DFT results

monoclinic P21/c ZrO2, clamped to the polar phase's (101) plane at +1% biaxial strain, in its own lowest orientation
functional: r2SCAN+rVV10
remark: not checked against measurements
energy relative to the polar Pca21 film: 76.6 meV per formula unit

monoclinic P21/c Hf0.5Zr0.5O2, clamped to the polar phase's (011) plane at -3% biaxial strain, in its own lowest orientation, one quasi-random Hf16Zr16O64 cell
functional: r2SCAN+rVV10
remark: not checked against measurements
energy relative to the polar Pca21 film: -88.6 meV per formula unit

polar orthorhombic (Pca21) HfO2 with Sc on 12.5% of the cation sites and compensating vacancies on 3.12% of the O sites, clamped to the polar phase's (001) plane at +2% biaxial strain, in its own lowest orientation, one quasi-random Hf28Sc4O62 cell
functional: HSE06 on r2SCAN+rVV10 geometries
remark: not checked against measurements
energy relative to the polar Pca21 film: -9.4 meV per formula unit

ZrO2:Al (Pca2₁, 12.5% cation-site substitution, 3.12% of O sites vacant for charge balance), clamped to the polar phase's (111) plane at 0% biaxial strain, in its own lowest orientation, one quasi-random Zr28Al4O62 cell
functional: r2SCAN
remark: not checked against measurements; the polar phase is strongly distorted; the best-oriented polar phase is strongly distorted
energy relative to the polar Pca21 film: 0.0 meV per formula unit